Q: What does B2GP-PLYP-D3(BJ)//ωB97X-D3(BJ) give for the gas-phase dissociative ionization e⁻ + InHEt2 → InEt2 + H⁺ + 2 e⁻ (remark: not checked against measurements)?
A: The thermodynamic threshold energy at 0 K is 16.45 eV.

Task: estimate the r2SCAN-D4//ωB97X-D3(BJ) result for the gas-phase dissociative ionization e⁻ + MoPhF5 → MoPhF4 + F⁺ + 2 e⁻ (remark: not checked against measurements).
Answer: thermodynamic threshold energy at 0 K 20.98 eV

Q: What does CCSD(T)//ωB97X-D3(BJ) give for the gas-phase dissociative ionization e⁻ + PO2Cl → POCl⁺ + O + 2 e⁻ (remark: not checked against measurements)?
A: The thermodynamic threshold energy at 0 K is 15.87 eV.

Task: estimate the B2GP-PLYP-D3(BJ)//ωB97X-D3(BJ) result for the gas-phase dissociative electron attachment e⁻ + IrI3 → IrI2⁻ + I (remark: not checked against measurements; includes a large, rough spin-orbit shift; a ground state's spin is unsure).
Answer: thermodynamic threshold energy at 0 K -1.45 eV

Q: What does B2GP-PLYP-D3(BJ)//ωB97X-D3(BJ) give for the electron-induced dipolar dissociation of gaseous FCN into CF⁻ and N⁺ (parent molecule: cyanogen fluoride) (remark: not checked against measurements)?
A: The thermodynamic threshold energy at 0 K is 21.27 eV.

Task: estimate the B2GP-PLYP-D3(BJ)//ωB97X-D3(BJ) result for the gas-phase ion-pair formation e⁻ + Me2S2 → SMe⁺ + SMe⁻ + e⁻ (parent molecule: dimethyl disulfide) (remark: not checked against measurements).
Answer: thermodynamic threshold energy at 0 K 10.04 eV

Task: estimate the ωB97M-V//ωB97X-D3(BJ) result for the reaction AsO(OH)(g) + e⁻ → AsO⁺(g) + OH(g) + 2e⁻ (remark: not checked against measurements).
Answer: thermodynamic threshold energy at 0 K 12.27 eV

Task: estimate the ωB97M-V//ωB97X-D3(BJ) result for the gas-phase dissociative electron attachment e⁻ + MoCp2Me → MoCpMe⁻ + Cp (remark: not checked against measurements).
Answer: thermodynamic threshold energy at 0 K 3.68 eV

Task: estimate the ωB97M-V//ωB97X-D3(BJ) result for the gas-phase dissociative ionization e⁻ + Mo(MeCp)(CO)(NO) → Mo(MeCp)(NO) + CO⁺ + 2 e⁻ (remark: not checked against measurements; the double hybrid and the other functionals disagree; a ground state's spin is unsure).
Answer: thermodynamic threshold energy at 0 K 16.15 eV

Task: estimate the ωB97M-V//ωB97X-D3(BJ) result for the gas-phase dissociative electron attachment e⁻ + Rh(MeCp) → Rh + MeCp⁻ (remark: not checked against measurements; a ground state's spin is unsure; an atom's spin-orbit lowering may be too small).
Answer: thermodynamic threshold energy at 0 K 1.59 eV

Q: What does ωB97M-V//ωB97X-D3(BJ) give for H⁻ production by DEA to gas-phase Nb(O)H with NbO as the neutral fragment (remark: not checked against measurements)?
A: The thermodynamic threshold energy at 0 K is 2.02 eV.

Task: estimate the B2GP-PLYP-D3(BJ)//ωB97X-D3(BJ) result for the gas-phase dissociative electron attachment e⁻ + SiH2(OMe2) → SiH(OMe2) + H⁻ (remark: not checked against measurements).
Answer: thermodynamic threshold energy at 0 K 2.72 eV

Task: estimate the CCSD(T)//ωB97X-D3(BJ) result for the gas-phase dissociative ionization e⁻ + SnH3(NHMe) → SnH3⁺ + NHMe + 2 e⁻ (remark: not checked against measurements).
Answer: thermodynamic threshold energy at 0 K 10.48 eV

Q: What does B2GP-PLYP-D3(BJ)//ωB97X-D3(BJ) give for the dissociative (e,2e) ionization of gas-phase Al(GeH₃)Cl₂ to GeH₃⁺ and neutral AlCl₂ (remark: not checked against measurements)?
A: The thermodynamic threshold energy at 0 K is 10.86 eV.

Q: What does PBE0-D3(BJ)//ωB97X-D3(BJ) give for the gas-phase dissociative ionization e⁻ + ZrCl3(acac) → ZrCl3 + acac⁺ (rearranged) + 2 e⁻ (acac: acetylacetonato) (remark: not checked against measurements)?
A: The thermodynamic threshold energy at 0 K is 13.44 eV.

Task: estimate the ωB97M-V//ωB97X-D3(BJ) result for the gas-phase DEA reaction YH₃ + e⁻ → YH₂⁻ + H (remark: not checked against measurements).
Answer: thermodynamic threshold energy at 0 K 2.30 eV

Task: estimate the r2SCAN-D4//ωB97X-D3(BJ) result for the gas-phase dissociative electron attachment e⁻ + 1-C4F8 → CF2CFCF2⁻ + CF3 (parent molecule: octafluoro-1-butene) (remark: not checked against measurements).
Answer: thermodynamic threshold energy at 0 K 2.09 eV

Q: What does CCSD(T)//ωB97X-D3(BJ) give for the gas-phase dissociative ionization e⁻ + SnMeF → SnMe⁺ + F + 2 e⁻ (remark: not checked against measurements)?
A: The thermodynamic threshold energy at 0 K is 11.88 eV.

Task: estimate the ωB97M-V//ωB97X-D3(BJ) result for the gas-phase dissociative electron attachment e⁻ + SnH3(SiMe3) → SnH2(SiMe3) + H⁻ (remark: not checked against measurements).
Answer: thermodynamic threshold energy at 0 K 2.36 eV

Task: estimate the CCSD(T)//ωB97X-D3(BJ) result for the gas-phase dissociative electron attachment e⁻ + MoBr5 → MoBr4⁻ + Br (remark: not checked against measurements; a large triples correction).
Answer: thermodynamic threshold energy at 0 K -1.66 eV

Q: What does PBE0-D3(BJ)//ωB97X-D3(BJ) give for F⁻ production by DEA to gas-phase SnF(NH₂) with Sn(NH₂) as the neutral fragment (remark: not checked against measurements)?
A: The thermodynamic threshold energy at 0 K is 1.88 eV.

Q: What does PBE0-D3(BJ)//ωB97X-D3(BJ) give for the gas-phase dissociative ionization e⁻ + GaF3(thf) → GaF3⁺ + THF + 2 e⁻ (thf: tetrahydrofuran) (remark: not checked against measurements)?
A: The thermodynamic threshold energy at 0 K is 15.02 eV.

Task: estimate the r2SCAN-D4//ωB97X-D3(BJ) result for H⁻ production by DEA to gas-phase TeHI with TeI as the neutral fragment (remark: not checked against measurements).
Answer: thermodynamic threshold energy at 0 K 1.76 eV

Task: estimate the PBE0-D3(BJ)//ωB97X-D3(BJ) result for the gas-phase electron-impact dissociative ionization SF₃Cl + e⁻ → Cl⁺ + SF₃ + 2e⁻ (remark: not checked against measurements).
Answer: thermodynamic threshold energy at 0 K 15.32 eV

Q: What does PBE0-D3(BJ)//ωB97X-D3(BJ) give for the gas-phase ion-pair formation e⁻ + IrCp(C2H4)2 → Ir(C2H4)2⁺ + Cp⁻ + e⁻ (remark: not checked against measurements; a ground state's spin is unsure)?
A: The thermodynamic threshold energy at 0 K is 9.44 eV.

Task: estimate the CCSD(T)//ωB97X-D3(BJ) result for the gas-phase dissociative ionization e⁻ + GaMe(NHMe) → GaMe + NHMe⁺ (rearranged) + 2 e⁻ (remark: not checked against measurements).
Answer: thermodynamic threshold energy at 0 K 7.80 eV

Q: What does PBE0-D3(BJ)//ωB97X-D3(BJ) give for gas-phase dissociative electron capture by Cu(allyl) producing allyl⁻ and a free Cu atom (remark: not checked against measurements)?
A: The thermodynamic threshold energy at 0 K is 1.26 eV.

Task: estimate the PBE0-D3(BJ)//ωB97X-D3(BJ) result for the gas-phase dissociative electron attachment e⁻ + AlH(SMe) → AlH + SMe⁻ (remark: not checked against measurements).
Answer: thermodynamic threshold energy at 0 K 0.82 eV

Q: What does PBE0-D3(BJ)//ωB97X-D3(BJ) give for the gas-phase dissociative electron attachment e⁻ + Ru(allyl)(CO) → Ru(CO) + allyl⁻ (remark: not checked against measurements)?
A: The thermodynamic threshold energy at 0 K is 2.41 eV.

Task: estimate the B2GP-PLYP-D3(BJ)//ωB97X-D3(BJ) result for the gas-phase dissociative electron attachment e⁻ + 2-C5F8 → CF3CFCCCF3 + F⁻ (parent molecule: octafluoro-2-pentyne) (remark: not checked against measurements).
Answer: thermodynamic threshold energy at 0 K 1.02 eV

Q: What does B2GP-PLYP-D3(BJ)//ωB97X-D3(BJ) give for the gas-phase dissociative electron attachment e⁻ + Nb(NtBu)(OH)2 → Nb(NtBu)(OH) + OH⁻ (remark: not checked against measurements; a ground state's spin is unsure)?
A: The thermodynamic threshold energy at 0 K is 3.67 eV.

Q: What does PBE0-D3(BJ)//ωB97X-D3(BJ) give for the gas-phase dissociative ionization e⁻ + GeF4(NHMe2) → GeF4 + HNMe2⁺ + 2 e⁻ (remark: not checked against measurements)?
A: The thermodynamic threshold energy at 0 K is 9.00 eV.